{"compound": "WMo3Te8", "space_group": "Pm", "system": "+1% uniaxial strain along [010]", "method": "PBE+D3(BJ)", "lattice constant a [Å]": 6.297, "lattice constant b [Å]": 3.510, "lattice constant c [Å]": 13.31, "density [g/cm³]": 8.443, "mean distance to the nearest neighbour [Å]": 2.736, "shortest distance from Mo to its first shell of neighbours [Å]": 2.700}